2H-tungsten ditelluride by rev-vdW-DF2 => lattice constant a 3.536 Å, lattice constant c 14.11 Å, density 9.542 g/cm³, mean distance to the nearest neighbour 2.737 Å, mean spacing of the layers 7.056 Å; vs measured: WTe2 (orthorhombic, Pmn21): density = 9.43 g/cm³ (298 K)
HfZr2N3 in No. 71, (001) facet, t_film = 9.6 Å by PBEsol => work function 2.84 eV